First-principles data

[DFT (PBEsol)] BaH4O3 in Pmc2_1, V(O)^{×} defect (4-fold site), 32-atom simulation cell, with respect to the elemental phases: formation energy = 3.87 eV
[hybrid DFT (HSE06)] TaNb4Ge3 in I4/mcm, (101) surface plane, slab thickness = 9.1 Å: calculated band gap = 0.00 eV
[optB88-vdW] BaSc2S3 in P-3m1: elastic constant C33 = 117.8 GPa, elastic constant C44 = 61.25 GPa, Poisson's ratio (Hill average) = 0.264, longitudinal speed of sound in a polycrystal = 5.727 km/s, transverse speed of sound in a polycrystal = 3.243 km/s, elastic Debye temperature = 384.9 K
[DFT (PBEsol)] Ba2InO3Br in P4/nmm, V(O)^{×} defect (next to 2 In), 28 atoms/cell: calculated widest gap near the Fermi level = 0.665 eV, calculated gap between filled and empty levels = 0.665 eV
[DFT (PBEsol)] Pd5Ag2Te in I4mm, V(Ag)^{×} defect, 32-atom simulation cell, with respect to the elemental phases: formation energy = 1.07 eV
[hybrid DFT (HSE06)] Y4AsSe3 in Pm-3m, V(As)^{×} defect, 32-atom simulation cell, with respect to the elemental phases (remark: doubtful: it includes the strain energy of another functional's geometry): formation energy = 4.09 eV
[PET-OMAD-S (machine-learned potential)] Hf6ZrCN6 in R3m, C(N)^{×} defect (site 2 of 6), 56-atom simulation cell, with respect to the elemental phases: formation energy = 1.36 eV
[PET-OMat-S (machine-learned potential)] NbRhCoGa in F-43m, (110) surface plane, slab thickness = 8.6 Å: surface energy = 1.69 J/m2